DFT results

| formula | system | theory | remark | result |
|---|---|---|---|---|
| an isolated pair of neutral Br and Ag atoms | lowest electronic state found, relative to the separate atoms | scalar-relativistic PBE0 | not checked against measurements | interatomic potential at 2.2 Å -2.606 eV |
| isolated Ag⁰–Lu⁰ atom pair | lowest electronic state found, relative to the separated-atom limit | scalar-relativistic CCSD(T) | not checked against measurements | interatomic potential at 2.4 Å -1.701 eV |
| isolated Be⁰–Cl⁰ atom pair | lowest electronic state found, relative to the separated-atom limit | scalar-relativistic CCSD(T) | not checked against measurements | interatomic potential at 0.7 Å 84.42 eV; interatomic potential at 0.8 Å 56.55 eV; interatomic potential at 0.9 Å 36.75 eV; interatomic potential at 1 Å 22.42 eV; interatomic potential at 1.1 Å 12.50 eV; interatomic potential at 1.2 Å 5.916 eV |
| isolated Mn⁰–Rh⁰ atom pair | lowest electronic state found, relative to the separated-atom limit | scalar-relativistic CCSD(T) | not checked against measurements | interatomic potential at 0.7 Å 541.0 eV; interatomic potential at 0.8 Å 305.3 eV; interatomic potential at 0.9 Å 179.2 eV; interatomic potential at 1 Å 107.6 eV; interatomic potential at 1.1 Å 64.41 eV; interatomic potential at 1.2 Å 38.12 eV |
| an isolated pair of neutral Pt and Hg atoms | lowest electronic state found, relative to the separate atoms | scalar-relativistic MP2 | not checked against measurements | interatomic potential at 0.45 Å 8157.6 eV; interatomic potential at 0.9 Å 581.6 eV; interatomic potential at 1 Å 363.2 eV; interatomic potential at 1.1 Å 233.3 eV |
| isolated O⁰–Pb⁰ atom pair | lowest electronic state found, relative to the separated-atom limit | scalar-relativistic CCSD(T) | not checked against measurements | interatomic potential at 0.8 Å 205.6 eV |
| isolated K⁰–Ru⁰ atom pair | lowest electronic state found, relative to the separated-atom limit | scalar-relativistic LDA | not checked against measurements | interatomic potential at 0.6 Å 848.8 eV; interatomic potential at 0.7 Å 509.0 eV; interatomic potential at 0.8 Å 300.0 eV; interatomic potential at 0.9 Å 178.7 eV; interatomic potential at 1 Å 109.7 eV; interatomic potential at 1.1 Å 68.86 eV |
| isolated Na⁰–Cd⁰ atom pair | lowest electronic state found, relative to the separated-atom limit | scalar-relativistic PBE0 | not checked against measurements | interatomic potential at 0.5 Å 1033.1 eV; interatomic potential at 0.6 Å 585.9 eV; interatomic potential at 0.7 Å 353.3 eV; interatomic potential at 0.8 Å 224.3 eV; interatomic potential at 0.9 Å 146.9 eV; interatomic potential at 1 Å 95.99 eV |
| isolated H⁰–N⁰ atom pair | lowest electronic state found, relative to the separated-atom limit | scalar-relativistic Hartree-Fock | not checked against measurements | interatomic potential at 0.6 Å 8.705 eV; interatomic potential at 0.7 Å 2.519 eV; interatomic potential at 0.8 Å -0.501 eV; interatomic potential at 0.9 Å -1.820 eV |
| isolated V⁰–Pt⁰ atom pair | lowest electronic state found, relative to the separated-atom limit | scalar-relativistic LDA | not checked against measurements | interatomic potential at 0.7 Å 701.1 eV; interatomic potential at 0.8 Å 399.1 eV; interatomic potential at 0.9 Å 233.7 eV |
| isolated Se⁰–Au⁰ atom pair | lowest electronic state found, relative to the separated-atom limit | scalar-relativistic PBE0 | not checked against measurements | interatomic potential at 1.4 Å 32.04 eV; interatomic potential at 1.5 Å 19.08 eV; interatomic potential at 1.6 Å 10.74 eV; interatomic potential at 1.8 Å 2.005 eV; interatomic potential at 2 Å -1.338 eV; interatomic potential at 2.2 Å -2.352 eV |
| isolated V⁰–Br⁰ atom pair | lowest electronic state found, relative to the separated-atom limit | scalar-relativistic r2SCAN | not checked against measurements | interatomic potential at 0.25 Å 8565.0 eV; interatomic potential at 0.3 Å 5598.9 eV; interatomic potential at 0.35 Å 3882.6 eV; interatomic potential at 0.4 Å 2664.9 eV; interatomic potential at 0.45 Å 1862.4 eV; interatomic potential at 0.5 Å 1343.5 eV |
| isolated Sn⁰–Pb⁰ atom pair | lowest electronic state found, relative to the separated-atom limit | scalar-relativistic CCSD(T) | not checked against measurements | interatomic potential at 0.9 Å 564.9 eV; interatomic potential at 1 Å 359.4 eV; interatomic potential at 1.1 Å 228.8 eV |
| an isolated pair of neutral Ar and I atoms | lowest electronic state found, relative to the separate atoms | scalar-relativistic PBE0 | not checked against measurements | interatomic potential at 3.25 Å 0.038 eV; interatomic potential at 3.5 Å 0.005 eV |
| an isolated pair of neutral Fe and Bi atoms | lowest electronic state found, relative to the separate atoms | scalar-relativistic ωB97M-V | not checked against measurements | interatomic potential at 0.8 Å 489.1 eV; interatomic potential at 0.9 Å 306.2 eV |
| isolated Mg⁰–Se⁰ atom pair | lowest electronic state found, relative to the separated-atom limit | scalar-relativistic r2SCAN | not checked against measurements | interatomic potential at 1.1 Å 45.30 eV; interatomic potential at 1.2 Å 30.82 eV; interatomic potential at 1.3 Å 20.87 eV; interatomic potential at 1.4 Å 13.74 eV; interatomic potential at 1.5 Å 8.549 eV; interatomic potential at 1.6 Å 4.805 eV |
| isolated Kr⁰–Bi⁰ atom pair | lowest electronic state found, relative to the separated-atom limit | scalar-relativistic MP2 | not checked against measurements; lacks spin-orbit coupling, which matters here | interatomic potential at 1.1 Å 186.1 eV; interatomic potential at 1.2 Å 126.2 eV; interatomic potential at 1.3 Å 87.12 eV; interatomic potential at 1.4 Å 60.83 eV; interatomic potential at 1.5 Å 42.75 eV; interatomic potential at 1.6 Å 30.19 eV |
| isolated He⁰–La⁰ atom pair | lowest electronic state found, relative to the separated-atom limit | scalar-relativistic r2SCAN | not checked against measurements | interatomic potential at 0.1 Å 7565.2 eV; interatomic potential at 0.125 Å 5244.8 eV; interatomic potential at 0.15 Å 3844.9 eV; interatomic potential at 0.2 Å 2280.9 eV; interatomic potential at 0.25 Å 1446.7 eV; interatomic potential at 0.3 Å 962.2 eV |
| an isolated pair of neutral Sc and Cs atoms | lowest electronic state found, relative to the separate atoms | scalar-relativistic ωB97M-V | not checked against measurements | interatomic potential at 0.6 Å 1075.9 eV; interatomic potential at 0.7 Å 643.4 eV; interatomic potential at 0.8 Å 413.8 eV; interatomic potential at 0.9 Å 279.1 eV; interatomic potential at 1 Å 191.6 eV; interatomic potential at 1.1 Å 130.4 eV |
| isolated Mn⁰–Au⁰ atom pair | lowest electronic state found, relative to the separated-atom limit | scalar-relativistic LDA | not checked against measurements | interatomic potential at 2.2 Å -2.823 eV |
| an isolated pair of neutral Pd and Hf atoms | lowest electronic state found, relative to the separate atoms | scalar-relativistic PBE0 | not checked against measurements; lacks spin-orbit coupling, which matters here | interatomic potential at 1.1 Å 136.5 eV; interatomic potential at 1.2 Å 83.70 eV; interatomic potential at 1.3 Å 51.06 eV; interatomic potential at 1.4 Å 30.46 eV; interatomic potential at 1.5 Å 17.44 eV; interatomic potential at 1.6 Å 9.282 eV |
| isolated Sc⁰–Nb⁰ atom pair | lowest electronic state found, relative to the separated-atom limit | scalar-relativistic MP2 | not checked against measurements; far from CCSD(T), as second order isn't enough | interatomic potential at 1.4 Å 14.66 eV; interatomic potential at 1.5 Å 7.259 eV; interatomic potential at 1.6 Å 2.789 eV |
| isolated Mn⁰–Se⁰ atom pair | lowest electronic state found, relative to the separated-atom limit | scalar-relativistic Hartree-Fock | not checked against measurements | interatomic potential at 2 Å 0.254 eV |
| isolated H⁰–Cr⁰ atom pair | lowest electronic state found, relative to the separated-atom limit | scalar-relativistic LDA | not checked against measurements | interatomic potential at 0.25 Å 386.5 eV; interatomic potential at 0.3 Å 260.0 eV; interatomic potential at 0.35 Å 178.8 eV; interatomic potential at 0.4 Å 125.5 eV; interatomic potential at 0.45 Å 89.78 eV; interatomic potential at 0.5 Å 65.44 eV |